First-principles data

PBEsol predicts that NiCoFe (#156) has an elastic constant C12 of 168.2 GPa, an elastic constant C13 of 117.3 GPa, an elastic constant C33 of 395.3 GPa, an elastic constant C44 of 50.49 GPa, a largest spin moment on one atom of 2.388 μB and a Poisson's ratio (Hill average) of 0.357. Measurements on NiCoFe (Fm-3m) find a Poisson's ratio of 0.35 (polycrystal).